{"compound": "reaction acac* + HI* → Hacac* + I* on Ni(111)", "system": "Hacac: acetylacetone (enol), acac: acetylacetonate", "method": "RPBE//rev-vdW-DF2", "remark": "not checked against measurements", "reaction energy (each species adsorbed separately) [eV]": -1.61}
{"compound": "InN(0001)-(2×2) with N_ad atoms on an otherwise H-covered surface", "system": "reaction NH2* + H* → NH3(g) (recombinative desorption) at an adatom and the nearest rest atom (N-H and In-NH2), 1.30 nm² slab cell", "method": "RPBE//r2SCAN+rVV10", "remark": "not checked against measurements; a structure isn't fully relaxed", "reaction energy (to the separated products) [eV]": 1.91, "desorption energy of the gaseous product [eV]": 0.60}
{"compound": "α-cristobalite SiO2(101) with 4.9 NH2 per nm²", "system": "reaction N-H* + MoCl5 → N-MoCl4* + HCl, 1.63 nm² cell", "method": "rev-vdW-DF2//r2SCAN+rVV10", "remark": "not checked against measurements; the slab has a lower form; the surface is metastable, as it has a lower form", "reaction energy (from the separated reactants to the separated products) [eV]": -0.35, "reaction energy (from the separated reactants to the separated products, with the surface annealed) [eV]": -0.97}
{"compound": "elementary step CH2CC* + * → CH2* + C2* on Mo(111)", "method": "r2SCAN+rVV10//rev-vdW-DF2", "remark": "not checked against measurements", "reaction energy (each species adsorbed separately) [eV]": -0.10}
{"compound": "bare TiN(100)", "system": "reaction SiMe3Cl → C3H8ClSi* + H* (by C-H scission, with the H going to the surface's N; SiMe3Cl = chlorotrimethylsilane), 1.16 nm² cell", "method": "optB88-vdW//r2SCAN+rVV10", "remark": "not checked against measurements; its electronic state is in doubt", "reaction energy (from the separated reactants to the adsorbed products) [eV]": 0.14}
{"compound": "loss of one H atom from adsorbed CH2OH to the surface, forming CHOH* and H*, on Al-terminated Al3Ti(110)", "method": "rev-vdW-DF2", "remark": "not checked against measurements", "reaction energy (each species adsorbed separately) [eV]": 0.70}
{"compound": "the reaction SiCl4* → SiCl3* + Cl* on Si-terminated Mo5Si3(110)", "method": "r2SCAN+rVV10//rev-vdW-DF2", "remark": "not checked against measurements", "reaction energy (each species adsorbed separately) [eV]": -1.55}
{"compound": "Ru(0001) (clean surface)", "system": "reaction Si(nBu)(OH)3 → C4H11O3Si* + H* (by O-H scission; Si(nBu)(OH)3 = butyltrihydroxysilane), lateral cell area: 1.01 nm²", "method": "optB88-vdW//r2SCAN+rVV10", "remark": "not checked against measurements", "reaction energy (from the separated reactants to the adsorbed products, with the surface annealed) [eV]": -2.16}
{"compound": "bare Cu(111)", "system": "reaction RuO4 → RuO3* + O* at a full inhibitor layer of butylphosphonic acid (bound by BuPO3H2 → PC4H10O3* + ½ H2; 5.4 per nm²), less one molecule per cell,, 1.48 nm² cell", "method": "optB88-vdW//r2SCAN+rVV10", "remark": "not checked against measurements; the inhibitors move aside, over an unknown barrier; the reference layer relaxed to a lower form", "reaction energy (from the separated reactants to the adsorbed products) [eV]": -0.68}
{"compound": "cyclo[C(CH2CH3)(O)CHCHCHCH]* → CH3CH2C(O)CHCHCHCH* on Rh(111)", "method": "optB88-vdW//rev-vdW-DF2", "remark": "not checked against measurements", "reaction energy (each species adsorbed separately) [eV]": -0.40}
{"compound": "amorphous Al2O3 with 7.2 OH per nm²", "system": "reaction [C2H2N3]* + Mo(CO)6 → [C2H2N3]Mo(CO)5* + CO at a full inhibitor layer of 1,2,4-triazole (bound by triazole + OH* → C2H2N3* + H2O; 2.7 per nm²), 1.11 nm² cell", "method": "r2SCAN+rVV10", "remark": "not checked against measurements; one patch of a glass that a learned potential made; the slab has a lower form", "reaction energy (from the separated reactants to the adsorbed products) [eV]": 0.20, "reaction energy (from the separated reactants to the separated products) [eV]": 0.41}
{"compound": "2×1-reconstructed Si(100) with both atoms of each dimer terminated by one H apiece", "system": "reaction aniline → NHPh* + H* (by N-H scission, opening one of the surface's Si-Si bonds), lateral cell area: 1.18 nm²", "method": "rev-vdW-DF2//r2SCAN+rVV10", "remark": "not checked against measurements", "reaction energy (from the separated reactants to the adsorbed products) [eV]": -0.56}
{"compound": "loss of one I atom from adsorbed SiClI3 to the surface, forming SiClI2* and I*, on Si-terminated TaSi2(10-12)", "method": "optB88-vdW//rev-vdW-DF2", "remark": "not checked against measurements; the surface itself rearranges", "reaction energy (each species adsorbed separately) [eV]": -1.60}
{"compound": "amorphous Ta2O5 with 4.7 OH/nm²", "system": "reaction O-[C5H13O2Si]* + MoO2Cl2 → O-MoO2Cl* + [C5H13O2Si]Cl at a full inhibitor layer of trimethoxy(propyl)silane (bound by Si(nPr)(OMe)3 + H* → SiC5H13O2* + CH4O; 1.6 per nm²), less one molecule per cell,, lateral cell area: 1.27 nm²", "method": "rev-vdW-DF2//r2SCAN+rVV10", "remark": "not checked against measurements; one patch of a glass that a learned potential made; the separated products may be too high; the slab has a lower form", "reaction energy (from the separated reactants to the separated products) [eV]": 0.59}
{"compound": "SiH2* → SiH* + H* on C49 TiSi2(021) (Si-terminated, a < c < b setting)", "method": "r2SCAN+rVV10//rev-vdW-DF2", "remark": "not checked against measurements", "reaction energy (each species adsorbed separately) [eV]": -0.51}
{"compound": "loss of one H atom from adsorbed C2H4 to the surface, forming CH2CH* and H*, on Si-terminated CoSi2(111)", "method": "optB88-vdW//rev-vdW-DF2", "remark": "not checked against measurements", "reaction energy (each species adsorbed separately) [eV]": -0.20}
{"compound": "reaction Me-amd* → CH3CNCH3* + CH3N* on Si-terminated IrSi(011) (axes b < a < c)", "system": "Me-amd: N,N'-dimethylacetamidinate", "method": "RPBE//rev-vdW-DF2", "remark": "not checked against measurements", "reaction energy (each species adsorbed separately) [eV]": 0.88}
{"compound": "reaction SiI* → I* + Si* on Ru/Si-terminated CsCl-type RuSi(110)", "method": "RPBE//rev-vdW-DF2", "remark": "not checked against measurements", "reaction energy (each species adsorbed separately) [eV]": 0.27}
{"compound": "reaction Zn(N(CH3)2)(C2H5)* → Zn(C2H5)* + N(CH3)2* on W(110)", "method": "rev-vdW-DF2", "remark": "this method puts whole depositions too far uphill", "reaction energy (each species adsorbed separately) [eV]": -0.50}
{"compound": "amorphous Si3N4 with 4.3 NH2 and 4.3 NH per nm², carrying the product of N-H* + Ru(C6H6)(chd) → N-Ru(C6H6)(chd·H)*", "system": "reaction Ru(C6H6)(chd·H)* + H2 → Ru(chd·H)(H2)* + C6H6 (with the co-reactant's H-H bond parted), lateral cell area: 1.16 nm²", "method": "r2SCAN+rVV10", "remark": "not checked against measurements; its edge-sharing tetrahedra may be unusually reactive; one patch of a glass that a learned potential made; the precursor's own reaction is doubtful; the slab has a lower form", "reaction energy (from the separated reactants to the adsorbed products) [eV]": -0.52, "reaction energy (from the separated reactants to the separated products) [eV]": 0.47, "desorption energy of the gaseous product [eV]": 0.99}
{"compound": "AlF2I* → AlF2* + I* on Al/Ni-terminated NiAl(110)", "method": "RPBE//rev-vdW-DF2", "remark": "this method puts whole depositions too far uphill; a bond is so stretched that an adsorbate may be little more than its pieces", "reaction energy (each species adsorbed separately) [eV]": -0.12}
{"compound": "reaction CoCp(CO)* → Co(CO)* + (Cp)* on Co(0001)", "method": "r2SCAN+rVV10//rev-vdW-DF2", "remark": "this method puts whole depositions too far uphill", "reaction energy (each species adsorbed separately) [eV]": 0.37}
{"compound": "surface reaction Al(CH3CH(CH3)O)I(ads) → AlI(ads) + CH3CH(CH3)O(ads) on Al-terminated γ-TiAl(110)", "method": "r2SCAN+rVV10//rev-vdW-DF2", "remark": "this method puts whole depositions too far uphill; the slab's lower magnetic state isn't used", "reaction energy (each species adsorbed separately) [eV]": 0.39}
{"compound": "surface reaction BH3_ads → BH2_ads + H_ads on single-crystal Ir(111)", "method": "optB88-vdW//rev-vdW-DF2", "remark": "not checked against measurements", "reaction energy (each species adsorbed separately) [eV]": 0.00}